Computed values

- tetragonal Co4Ni5 (100) (I4/mmm, No. 139), 7.4 Å film: DFT-r2SCAN density of states within about 0.2 eV of the Fermi level 0.969 states/eV per atom, spin polarisation near the Fermi level -72.65 %, largest spin moment on one atom 2.115 μB
- orthorhombic Ir5Cu2 (Immm, No. 71): DFT-r2SCAN formation energy 0.09 eV per atom
- trigonal ScTlGeCl6 (11-20) (P312, No. 149), 10.0 Å film: DFT (LDA) ionization energy 6.69 eV
- tetragonal BaAg3In4 (P4/mmm, No. 123): DFT-r2SCAN density of states within about 0.4 eV of the Fermi level 0.427 states/eV per atom
- monoclinic MgCd5SeTe5 (Pm, No. 6), Br(Se), 1 in 4: PET-MAD-S 1.6 (machine-learned potential) substitution energy -0.01 eV
- monoclinic TaMoS3Se (Cm, No. 8), Cl(S) (site 1 of 3), 1 in 18: HSE12s density of states within about 0.4 eV of the Fermi level 0.349 states/eV per atom
- RhAu2Zn3 (P4/mmm), neutral Au-on-Rh antisite, 24-atom cell, from the pure elements: DFT-PBEsol formation energy 0.54 eV
- scrutinyite-type tin dioxide: TPSS (remark: doubtful) hole mass (harmonic mean over directions) 2.195 m_e